| formula | symmetry | theory | result |
|---|---|---|---|
| Na2YPaTe4 | P2/m | r²SCAN+rVV10 | Bader partial charge averaged over Na sites 0.85 e; Bader partial charge averaged over Y sites 1.82 e; Bader partial charge averaged over Pa sites 1.76 e; Bader partial charge averaged over Te sites -1.32 e |
| RbLuFeO3 | Cmcm | r²SCAN+U | Rb 4p PDOS per atom integrated over occupied states 6.0; band center ε_4p − E_VBM of occupied Rb states -11.53 eV; Lu 5d PDOS per atom integrated over occupied states 1.3; band center ε_5d − E_VBM of occupied Lu states -4.13 eV; Lu 4f PDOS per atom integrated over occupied states 14; band center ε_4f − E_VBM of occupied Lu states -3.54 eV |